compound & space group & functional & remark & E_form [eV atom⁻¹] \\
\hline
Sc₃AlN₄ & P2/c & PET-OMAD-S (machine-learned potential) & - & -1.85 \\
Sc₃In₂GaN₆ & C2 & GGA-PBE & - & -0.79 \\
Hf₄Sc₂FeSb₂ & Amm2 & SCAN & - & -0.43 \\
Ca₂OsH₆ & Fm3̄m & GGA-PBE & doubtful: it includes the strain energy of another functional's geometry & -0.61 \\
Al₃PAs₂ & P3m1 & PBE+D3 & doubtful: it includes the strain energy of another functional's geometry & -0.53 \\
HfSnS₃Se & Cm & vdW-DF-cx & doubtful: it includes the strain energy of another functional's geometry & -1.02 \\
B₈As₃PSb₄ & I4̄m2 & MACE-MPA-0 (machine-learned potential) & - & 0.21 \\
TiTaO₄ & I4₁md & r2SCAN+rVV10 & - & -3.20 \\
C5Si3 & P3m1 & SevenNet-0 (machine-learned potential) & - & 0.32 \\
Ga₅Al₃N₃Sb₃As₂ & P3m1 & GGA-PBE & doubtful: it includes the strain energy of another functional's geometry & -0.05 \\
Sc2InN3 & P-3m1 & r²SCAN & - & -1.41 \\
Y₃ScGaInN₆ & Cm & TPSS & doubtful: it includes the strain energy of another functional's geometry & -1.17 \\